Simulation summary

Sc3GaO6 (R-3) by r2SCAN => bulk modulus K 190 GPa
Nb2WSi2 (P4/mbm, No. 127) by r2SCAN => bulk modulus K 226 GPa
TbPdCu4 (F-43m, No. 216) by r2SCAN => clean-limit λ_L (r2SCAN, SOC-corrected where applicable) 49 nm, r2SCAN superconducting coherence length in the clean limit, including any spin-orbit correction 2975 nm, λ_ep⟨(ħω)²⟩ 102.7 meV², ω_log (r2SCAN, with any SOC correction) 14.0 meV
Fe2Sc4O9 (P-3c1) by r²SCAN+U => calculated density 4.31 g/cc